Computed values

PBE gives HfNbO4 [#59] (biaxially strained by +1.5% in the (001) plane) (remark: doubtful: the average over energy may be far from the value at the Fermi level itself, and can even change the other way) a density of states within about 0.4 eV of the Fermi energy of 0.507 states/eV per atom. PBE+D3(BJ) gives Ti2Pt3S2Se8 [#164] a density of states within about 0.4 eV of the Fermi energy of 0.335 states/eV per atom.